Calculated properties

Q: What does r2SCAN + Landauer transport give for the V(110)–W(110) contact (bcc/bcc) (listed from the bottom up, matched at 9:8 surface cells, strained by up to 0.1%, each crystal's close-packed rows turned from the last one's by 19°) (remark: this method missed its lab check; an idealized interface; its magnetic state is unsure)?
A: The R̄ (incident from bottom V) is 69.4 % and the electron reflection coefficient R (mean), top W side incidence is 64.4 %.